ScRu2 [#194], neutral V_Ru (site 1 of 2), 36-atom cell, Ru-rich
functional: r2SCAN
remark: doubtful: it includes the strain energy of another functional's geometry
formation energy: 1.77 eV

BiTaS4 [#8], neutral V_Bi, 36-atom cell, from the pure elements
functional: r²SCAN+D3(BJ)
formation energy: 1.76 eV

SrAu5 [P6/mmm], neutral Au vacancy (8-fold site), 36-atom cell, Au-rich
functional: r2SCAN
remark: doubtful: it includes the strain energy of another functional's geometry
formation energy: 0.58 eV

YScN2 [#8], neutral Sc_Y (site 3 of 3), 36-atom cell, from the pure elements
functional: PET-OMAD-S (machine-learned potential)
formation energy: -0.35 eV